Simulation summary

HSE06 on r2SCAN geometries predicts that 3C-SiC (F-43m) with As on 3.12% of the Si sites (1.5×10²¹ cm⁻³) (periodic array of neutral dopants, at the undoped r2SCAN lattice, no spin-orbit coupling) (remark: not checked against measurements) has a v_doped/v_undoped (band velocity at the Fermi surface, supercell folding corrected) of 1, a Bloch character of the unfolded band at the Fermi energy of 99 %, a projection of the band onto As atoms at the Fermi surface of 4.3 % and a projection of the pristine host band onto the atom the dopant replaces, at the Fermi surface of 2.2 %.

PBEsol predicts that perovskite SrTiO₃ with 2 substitutional La_Sr and 1 V_Sr in 4 formula units (lowest arrangement found, stress-free, space group Amm2, pseudocubic axes a ≤ b ≤ c) (remark: not checked against measurements) has a lattice parameter a of 3.836 Å, a lattice parameter b of 3.881 Å, a c lattice parameter of 3.881 Å, a volume per formula unit of 57.78 Å3 and an average cation–anion–cation bond angle between linked octahedra of 165.0 degrees.